DFT results

formula & space group & system & method & remark & result \\
\hline
CsLuTeSe & R3m & - & r2SCAN meta-GGA & - & theoretical density 6.161 g/cc; average distance from each atom to its closest neighbor 3.096 Å; a-axis length 4.296 Å; lattice parameter c 26.03 Å; average Lu-site bond length (6 nearest neighbors) 2.953 Å \\
rubidium barium antimonide (RbBaSb) & F4̄3m & - & PET-OMAD-S (machine-learned potential) & - & polycrystalline longitudinal sound velocity 2.654 km s⁻¹; speed of sound (shear waves, polycrystal) 1.226 km s⁻¹; Debye characteristic temperature from elastic data 113.6 K \\
Ir2RhNi & I-4m2 & - & DFT (PBEsol) & - & second-order elastic constant C13 240.5 GPa; second-order elastic constant C33 518.5 GPa; second-order elastic constant C44 221.7 GPa; Poisson's ratio ν_H in the Hill approximation 0.273; polycrystalline longitudinal sound velocity 5.685 km s⁻¹; speed of sound (shear waves, polycrystal) 3.176 km s⁻¹ \\
lanthanum nickel oxide (LaNiO₃) & Imma & - & r2SCAN+rVV10 & - & density of states within about 0.4 eV of the Fermi energy 0.264 states/eV per atom \\
OsPSb & Pmn2₁ & - & r2SCAN meta-GGA & without LO-TO splitting & top zone-centre optical mode 450 cm⁻¹ \\
ordered In₀.₂Ga₀.₂Al₀.₆P & Imm2 & - & GFN1-xTB (tight binding) & - & average volume per atom 22.5 Å³ per atom \\
CdY2Ag & P4/mmm & - & WC & - & lowest ω_opt(Γ) (< 0 if imaginary) 74.78 cm⁻¹ \\
ordered CdS₀.₂₅Se₀.₇₅ & Pm & -1.6% isotropic strain within the (001) plane & evGW0@r2SCAN & - & calculated smallest valence-to-conduction band gap at the same k-point 1.526 eV \\